Compound	Space group	Case	Theory	Remark	Result
tetragonal YOF	-	nitrogen-on-oxygen substitution (N_{O}), in the growth that favours it most	r2SCAN with HSE06 band edges	-	ΔEf(q = +3) with the Fermi energy at the VBM -3.19 eV; ΔEf(q = +2) with the Fermi energy at the VBM -1.86 eV; ΔEf(q = 0) with the Fermi energy at the VBM 2.37 eV; ΔEf(q = -1) with the Fermi energy at the VBM 4.69 eV
SnCdAg2Se3S	Cm, #8	selenium monovacancy (V_{Se}), site 2a at 0.63 0 0.23, in the growth that favours it most	r2SCAN+rVV10 with HSE06 band edges	further charges may be stable	ΔEf(q = +2) with the Fermi energy at the VBM 1.47 eV; ΔEf(q = +1) with the Fermi energy at the VBM 1.93 eV; ΔEf(q = 0) with the Fermi energy at the VBM 1.69 eV